Calculated properties

A free-standing 2D crystal of Bi2Ge2Se5 (under an in-plane biaxial strain of -0.5%) was studied in MACE-MPA-0 (machine-learned potential), where its energy difference ΔE with respect to the unstrained lattice equals 0.321 meV atom⁻¹ and its average in-plane stress (tensile positive) equals -0.630 N/m.

C4H20B4Cl2N2O6 (space group P-1, No. 2) (P = 3 GPa) was studied in MS1 (remark: doubtful), where its directionally averaged hole effective mass (harmonic mean) equals 5.545 m₀.